At the RPBE//r2SCAN+rVV10 level, a full inhibitor layer of (3-aminopropyl)triethoxysilane (bound by APTES → SiC7H18NO2* + C2H5O*) on bare W(110) (1.48 nm² cell, 1.3 molecules per nm²) (remark: r2SCAN+rVV10 missed its lab check on layers' densities and losses) shows a mean reaction energy, ΔE_rxn, per molecule of 0.15 eV and a reaction energy of re-inserting the least stable molecule into the layer of 1.11 eV. According to HSE06 ΔSCF on r2SCAN geometries, a Zn atom (neighbours O at 1.89, 1.92, 2.05 and 2.08 Å; nearest metal In at 2.92 Å; 2.36 Å from the defect) at interstitial H (charge +1; as a hydroxyl; nearest metals Zn at 2.4 Å, In at 2.5 Å, In at 2.7 Å, In at 2.7 Å and Zn at 3.6 Å) in low-density a-InGaZnO₄ (ρ = 5.24 g/cm³) (remark: not checked against measurements; a learned potential made the glass; without the cell's charged background, about 0.2 eV higher per unit of positive charge) has a XPS chemical shift ΔE_b of the Zn 2p level relative to its mean in the defect-free film of -0.03 eV. At the optB88-vdW//rev-vdW-DF2 level, the reaction CH3Cl* → CH3* + Cl* on Rh(111) (remark: not checked against measurements) shows a reaction energy relative to isolated adsorbed species, without coadsorbate interactions of -1.09 eV. According to rev-vdW-DF2, the surface reaction CH₃C(C)CH_ads → CH₃CCH_ads + C_ads at the Al/Co-terminated (110) surface of CoAl (remark: this method missed its lab check) has a forward barrier E_a,fwd, referenced to the adsorbed reactant of 0.67 eV. At the HSE06 level, interstitial H in non-crystalline Ga-Zn oxide of metal ratio Ga:Zn = 5:1 (remark: a learned potential made the glass; not checked against measurements; the RPA puts such levels lower in energy) shows a standard deviation over sites of the (+1/-1) transition level (only hydride configurations counted for charge -1) of 0.20 eV. At the r²SCAN level, Mg replacing Si (Mg(Si)) in beta-N₄Si₃ [P6₃/m, no. 176] (charge state -2) shows a separation between the magnesium atom and each of its 4 nearest nitrogen atoms of 1.94 Å and a Mg–N bond-stretching stiffness for each of the 4 N atoms closest to Mg of 10.2 eV/Å². At the PBE0-D3(BJ)//ωB97X-D3(BJ) level, the gas-phase dissociation Zr(OEt)3 → Zr(OEt)2 + OEt (remark: not checked against measurements; a ground state's spin is unsure; a structure keeps a stray imaginary mode) shows a bond dissociation energy (BDE) at 0 K of 5.02 eV. According to optB88-vdW//r2SCAN+rVV10, the reaction HfCl4 → HfCl3* + Cl* at a full inhibitor layer of N,N-dimethylaniline (bound by PhNMe2 → C8H10N* + ½ H2; 1.9 per nm²), less one molecule per cell, on clean Ru(0001) surface (in-plane cell area 1.57 nm²) (remark: not checked against measurements) has an E(adsorbed products) − E(separated reactants) of -2.73 eV.